a La3InB(1 0 0) slab [Pm-3m, No. 221] was studied in DFT-r2SCAN, where its surface energy equals 0.72 J/m². Within r2SCAN+rVV10, a CaLa4O2N3(10-14) slab [R-3m, No. 166] is found to have a surface energy of 1.19 J/m². The (010) surface of Ba2PdH4 [Pnma] was studied in r2SCAN+rVV10 (remark: may be polar), where its surface energy equals 0.88 J/m². Within r2SCAN+rVV10, the (0001) surface of TlYO2 [R-3m] is found to have a surface energy of 0.26 J/m². Within DFT-r2SCAN, the (10-12) surface of BiW2S4Cl3 [P312] (remark: may be polar) is found to have a surface energy of 0.49 J/m². Within DFT-r2SCAN, a LaIr2Ge2(1 1 3) slab [P4/nmm, No. 129] is found to have a surface energy of 1.47 J/m². Within r2SCAN+rVV10, the (010) surface of ZnTiN2 [Pna21] is found to have a surface energy of 2.01 J/m². Within DFT-r2SCAN, the (111) surface of IrCu2Zn [P4/mmm] is found to have a surface energy of 1.74 J/m². an ordered W0.5Mo0.5(1 3 1) slab [Cmmm, No. 65] was studied in DFT-r2SCAN, where its surface energy equals 3.43 J/m². an IrTa7Nb7ReO40(1 0 0) slab [P1, No. 1] was studied in DFT-r2SCAN (remark: may be polar), where its surface energy equals 0.84 J/m². Within DFT-PBEsol, a Nb6O(1 0 3) slab [Fddd, No. 70] is found to have a surface energy of 2.48 J/m². The (001) surface of Ta4Nb3WSi16 [P222] was studied in DFT-r2SCAN, where its surface energy equals 2.20 J/m². The (100) surface of MgAl2O4 spinel [Fd-3m] was studied in DFT-r2SCAN, where its surface energy equals 1.42 J/m². In the lab, MgAl2O4 (spinel, Fd-3m) shows a mean surface energy of 1.8 J/m² (surface enthalpy, average over faces, derived indirectly, oxide melt solution calorimetry). Within DFT-r2SCAN, a L21 Co2HfAl(2 1 0) slab is found to have a surface energy of 2.71 J/m². a NaMgAl13Te20(1 -1 0) slab [P1, No. 1] was studied in r2SCAN+rVV10, where its surface energy equals 0.27 J/m². The (001) surface of NiTe3 [Pnnm] (no spin) was studied in r2SCAN+rVV10, where its surface energy equals 0.41 J/m². a ScCuSn(1 0 0) slab [F-43m, No. 216] was studied in DFT-r2SCAN, where its surface energy equals 1.46 J/m². a FeSbSe(0 0 1) slab [P21/c, No. 14] (treated as non-magnetic) was studied in r2SCAN+rVV10, where its surface energy equals 1.26 J/m². Within DFT-r2SCAN, the (001) surface of CaNi2Ga [Pmma] (no spin) is found to have a surface energy of 0.62 J/m². Within DFT-r2SCAN, a La2Au2Ti3O10(1 0 0) slab [Cmce, No. 64] is found to have a surface energy of 0.86 J/m². Within DFT-r2SCAN, the (22-1) surface of Na8SrZnW2N8 [C2] (remark: perhaps lowered by a distortion) is found to have a surface energy of 0.78 J/m². Within DFT-r2SCAN, a KHg4InGa4Se6S6(0 1 -1) slab [P1, No. 1] is found to have a surface energy of 0.34 J/m². a Mg8TcSn7Sb16(1 0 1) slab [P-4, No. 81] was studied in r2SCAN+rVV10, where its surface energy equals 0.58 J/m². Within DFT-r2SCAN, a Mo2GaC MAX phase(10-12) slab [P63/mmc, No. 194] is found to have a surface energy of 2.03 J/m².